amorphous Al2O3 on β-Ga2O3(-201), Ga atom (bonded to 3 O at 1.93 to 2.13 Å; 1.5 Å from the defect's centre; 3.8 Å into the β-Ga2O3 from the interface) at an O vacancy (charge 0; 3.1 Å into the β-Ga2O3 from the interface) in a stack
functional: hybrid DFT (HSE06)
remark: one small model of the interface; the glass has partly ordered
intrinsic-atomic-orbital (IAO) charge of Ga (ground state): 0.62 e

Ti2AlC (No. 194), Y_{Ti} defect
functional: DFT (r2SCAN)
remark: not checked against measurements
solution energy (against bulk Y and bulk Ti): 1.84 eV

initially clean monoclinic WO3(001) with 2.8 O per nm² each replaced by 2 F, reaction O(surface) + F2(g) → 2 F(surface) + 1/2 O2(g), 1.08 nm² supercell
functional: RPBE//r2SCAN+rVV10
remark: not checked against measurements
mean reaction energy (from zero up to this coverage): -3.20 eV

an O vacancy near the interface of SiO2 on the polar faces of GaN, 5.5 Å into the amorphous SiO2 from interface 2, the N face, (000-1), of GaN against SiO2, total charge 0, reaction: Si-Si + H2 → Si-H + H-Si
functional: HISS
remark: one path at one site in one model; may include a change elsewhere in the stack; not checked against measurements
forward barrier: 2.15 eV
reverse barrier: 3.58 eV
reaction energy (final less initial state): -1.43 eV

Q³ α-cristobalite SiO2(101) surface (4.9 SiOH nm⁻²), band of the bend of OH bonded to Si (mixed with the Si-O stretch of OH bonded to Si; the higher in wavenumber of 2 such; one mode per cell) at the reacting site before the step O-SiH2I* + H2O → O-SiH2(OH)* + HI (earlier: SiH2I2 binds at O-H and loses I as HI), 1.6 nm² surface cell
functional: DFT (PBEsol)
remark: not checked against measurements
infrared intensity (per cell, field normal to the surface): 100 km/mol

layered hexagonal (held flat) Al0.67Sc0.33N with C on 4.17% of the anion sites and O on 4.17% of the anion sites, zero external stress, random alloy modelled by one Al32Sc16C2N44O2 SQS
functional: r2SCAN+rVV10
volume per cation site: 21.95 Å³
c/a ratio: 1.264

near-interfacial V_O defect containing 2 added H atoms, a-HfO2 on a-Al2O3, within non-crystalline Al2O3, 0.1 Å from interface no. 1
functional: hybrid DFT (HSE06)
remark: one site in one model; not checked against measurements
binding energy (positive if bound) relative to 2 free H atoms (charge 0 before and after): 5.92 eV
binding energy (positive if bound) relative to 2 free H atoms (Fermi level at the CBM of amorphous HfO2): 5.23 eV

tantalum nitride (TaN) (No. 187), suspended (0001)-oriented film, 1.3 nm in thickness,, 9 atomic layers thick, Ta-terminated top and bottom, top side covered with 6.7 ordered F adatoms per nm²
functional: DFT (r2SCAN)
height of F above the film's highest atom: 1.36 Å
shortest distance from adsorbed F to Ta: 2.19 Å